Simulation summary

lithium aluminide (LiAl) [Fd$\bar{3}$m], on the lattice of LiGa; PBEsol; lowest zone-center optical phonon frequency (negative if imaginary): 305.6 cm-1
CCr$_{2}$NNb$_{2}$ [P4mm]; PET-OMat-S (machine-learned potential); lowest zone-center optical phonon frequency (negative if imaginary): 145.8 cm-1
GeSi$_{7}$ [Amm2], +1% uniaxial strain along [001], other dimensions held; CHGNet 0.3.0 (machine-learned potential); lowest zone-center optical phonon frequency (negative if imaginary): 95.75 cm-1
AgMg$_{2}$Pd [P4/mmm], +2.4% biaxial strain in the (110) plane; PET-OMat-S (machine-learned potential); lowest zone-center optical phonon frequency (negative if imaginary): 79.72 cm-1
w-aluminum nitride; PBE; lowest zone-center optical phonon frequency (negative if imaginary): 237.2 cm-1; average high-frequency dielectric constant: 4.542; directionally averaged long-wavelength refractive index: 2.131; optical birefringence (extraordinary minus ordinary): 0.051; vs lab value: electronic permittivity 4.6, refractive index 2.2 (wurtzite, 300 K)
BrCu$_{2}$I [Pmc2$_{1}$]; SevenNet-l3i5 (machine-learned potential); lowest zone-center optical phonon frequency (negative if imaginary): 30.40 cm-1
Cu$_{3}$Pd [Pm$\bar{3}$m], on the lattice of PdAu3; MACE-MPA-0 (machine-learned potential); lowest zone-center optical phonon frequency (negative if imaginary): 49.63 cm-1
C$_{5}$Si$_{4}$Ta [R3m]; PET-OMAD-S (machine-learned potential); lowest zone-center optical phonon frequency (negative if imaginary): 68.80 cm-1
AuZn$_{2}$ [I4/mmm]; vdW-DF-cx; lowest zone-center optical phonon frequency (negative if imaginary): 142.2 cm-1
hcp Pd [P63/mmc]; r2SCAN; lowest zone-center optical phonon frequency (negative if imaginary): 59.02 cm-1
Ge$_{6}$Hf$_{4}$Ni$_{7}$ [Im$\bar{3}$m]; PET-OMat-S (machine-learned potential); lowest zone-center optical phonon frequency (negative if imaginary): 35.06 cm-1
3R-molybdenum ditelluride; rVV10; lowest zone-center optical phonon frequency (negative if imaginary): 111.0 cm-1